Computed values

With r²SCAN, we obtain for Cl substituting for F (6-fold site) in Ce2SeF4 (R-3m) (25% Cl) a computed largest eigenvalue gap in the neighborhood of the Fermi level of 1.908 eV and a computed HOMO-LUMO gap of 0.000 eV. Calculations on NiPt2TiZr2 (P21/m) with PBEsol yield a D(E) averaged from about 0.4 eV below to about 0.4 eV above EF of 0.780 states/eV per atom. With PET-OMat-S (machine-learned potential), we obtain for the Sn3ScMg2 (0 1 0) surface (Cmmm) (7.1 Å thick) a surface energy per unit area of 0.5 J m⁻². With HSE06, we obtain for Nb at the Mg position in rock-salt MgSe (Fm-3m) (1-in-16 replacement) (remark: doubtful) a computed largest eigenvalue gap in the neighborhood of the Fermi level of 1.248 eV. In experiments on undoped MgSe (zincblende, F-43m), the band gap is 4.0 eV.